hybrid DFT (HSE06) run on zinc-blende GaP in F-43m, Si on Ga's site next to a vacancy of Ga, charge -1, spin 1/2, about C1 symmetry, nucleus: P with 4 Ga at 2.36 to 2.40 Å, 3.84 Å from the atom with the most spin finished: spin density integrated over the atom's Voronoi cell = 0.043 electrons, s-orbital spin population in the atom's PAW sphere = 0.002 electrons, l = 1 component of the spin population in the atom's PAW sphere = 0.026 electrons
r²SCAN on HSE06 geometries run on ZrHfO4 in Pc, No. 7, Ta_{Hf}–Al_{Hf} pair, polar orthorhombic phase, Hf and Zr in alternate (001) planes, charge +1, spin 1/2, about C1 symmetry, nucleus: Ta with 7 O at 1.92 to 2.28 Å, part of the defect, 4.18 Å from the atom with the most spin finished: spin density integrated over the atom's Voronoi cell = 0.000 electrons
r²SCAN on HSE06 geometries run on 4H-SiC, Os_{Si} defect, 4H polytype, charge +1, spin 1/2, on the quasi-cubic site of Si, about Cs symmetry, nucleus: Si with 4 C at 1.87 to 1.90 Å, 3.14 Å from the atom with the most spin, mean of 2 alike finished: spin density integrated over the atom's Voronoi cell = 0.016 electrons
r²SCAN on HSE06 geometries run on diamond cubic Si in Fd-3m, Pt on Si's site next to Zn on Si's site, charge -1, spin 1/2, about Cs symmetry, nucleus: Si with 3 Si at 2.33 to 2.35 Å and 1 Zn at 2.35 Å, 3.9 Å from the atom with the most spin (remark: sensitive to the k-mesh) finished: spin density integrated over the atom's Voronoi cell = 0.057 electrons
r²SCAN on HSE06 geometries run on monoclinic HfO2 in P21/c, No. 14, O_{i}–Sn_{Hf} pair, charge -1, spin 1/2, about C1 symmetry, nucleus: Hf with 8 O at 2.06 to 2.32 Å, 2.1 Å from the atom with the most spin (remark: this charge is never the stable one) finished: spin density integrated over the atom's Voronoi cell = -0.014 electrons
hybrid DFT (HSE06) run on alpha-quartz SiO2, Cu_{i}–Mg_{Si} pair, charge +2, spin 3/2, about C1 symmetry, nucleus: Si with 4 O at 1.59 to 1.68 Å, 1.68 Å from the atom with the most spin finished: spin density integrated over the atom's Voronoi cell = -0.014 electrons, s-orbital spin population in the atom's PAW sphere = -0.004 electrons, l = 1 component of the spin population in the atom's PAW sphere = -0.011 electrons, integrated d spin density inside the atomic PAW sphere = -0.003 electrons
PBEsol on HSE06 geometries run on A-type La2O3, Va_{O}–Al_{La} pair, charge +1, spin 1/2, on the O site with 6 La at a mean 2.73 Å, about Cs symmetry, nucleus: La with 7 O at 2.35 to 2.77 Å, 3.82 Å from the atom with the most spin, mean of 2 alike finished: spin density integrated over the atom's Voronoi cell = 0.002 electrons
hybrid DFT (HSE06) run on zinc-blende GaAs in F-43m, Pt on Ga's site, charge 0, spin 3/2, about Td symmetry, nucleus: Ga with 4 As at 2.45 to 2.46 Å, 8.01 Å from the atom with the most spin, mean of 12 alike (remark: the ground state is unsure) finished: spin density integrated over the atom's Voronoi cell = 0.007 electrons, s-orbital spin population in the atom's PAW sphere = 0.001 electrons, l = 1 component of the spin population in the atom's PAW sphere = 0.004 electrons, integrated d spin density inside the atomic PAW sphere = 0.001 electrons
PBEsol on HSE06 geometries run on m-ZrO2, Sc_{Zr}–C_{O} pair, charge 0, spin 1/2, on the O site with 3 Zr at a mean 2.09 Å, about C1 symmetry, nucleus: Sc with 6 O at 2.07 to 2.26 Å and 1 C at 2.30 Å, part of the defect, 2.3 Å from the atom with the most spin (remark: this charge is never the stable one) finished: spin density integrated over the atom's Voronoi cell = 0.038 electrons
PBEsol on HSE06 geometries run on cubic Y2O3, O_{i}–Hf_{Y} pair, charge 0, spin 1/2, on the Y site with 6 O at a mean 2.28 Å, about C1 symmetry, nucleus: Y with 7 O at 2.24 to 2.49 Å, 2.29 Å from the atom with the most spin (remark: this charge is never the stable one) finished: spin density integrated over the atom's Voronoi cell = -0.003 electrons
hybrid DFT (HSE06) run on cubic InP in F-43m, No. 216, Va_{In}–O_{P} pair, charge -1, spin 1/2, about Cs symmetry, nucleus: In with 4 P at 2.53 to 2.60 Å, 6.36 Å from the atom with the most spin, mean of 2 alike finished: spin density integrated over the atom's Voronoi cell = 0.007 electrons, s-orbital spin population in the atom's PAW sphere = 0.002 electrons, l = 1 component of the spin population in the atom's PAW sphere = 0.006 electrons, integrated d spin density inside the atomic PAW sphere = 0.001 electrons
r²SCAN on HSE06 geometries run on C in Fd-3m, No. 227, Va_{C}–Ge_{C} pair, charge -1, spin 1/2, about C2h symmetry, nucleus: C with 3 C at 1.50 to 1.53 Å and 1 Ge at 2.02 Å, with the most spin, mean of 4 alike finished: spin density integrated over the atom's Voronoi cell = 0.181 electrons
r²SCAN on HSE06 geometries run on zircon-type HfSiO4, P_{Si}–La_{Hf} pair, charge +1, spin 1/2, about C2v symmetry, nucleus: P with 4 O at 1.53 to 1.54 Å, part of the defect, 5.31 Å from the atom with the most spin (remark: not a gapped ground state in this method) finished: spin density integrated over the atom's Voronoi cell = 0.000 electrons
r²SCAN on HSE06 geometries run on wurtzite AlN in P63mc, No. 186, Va_{N}–Y_{Al} pair, charge +2, spin 1/2, about Cs symmetry, nucleus: Y with 4 N at 2.14 to 2.83 Å, part of the defect, 3.16 Å from the atom with the most spin finished: spin density integrated over the atom's Voronoi cell = 0.203 electrons
r²SCAN on HSE06 geometries run on rutile SnO2 in P42/mnm, No. 136, Bi_{Sn} defect, charge 0, spin 1/2, about D2h symmetry, nucleus: Sn with 6 O at 2.04 to 2.08 Å, 3.78 Å from the atom with the most spin, mean of 4 alike finished: spin density integrated over the atom's Voronoi cell = 0.004 electrons
r²SCAN on HSE06 geometries run on B1 MgO, Va_{O}–Na_{Mg} pair, charge 0, spin 1/2, about C4v symmetry, nucleus: O with 6 Mg at 2.09 to 2.14 Å, 3.67 Å from the atom with the most spin, mean of 4 alike finished: spin density integrated over the atom's Voronoi cell = 0.021 electrons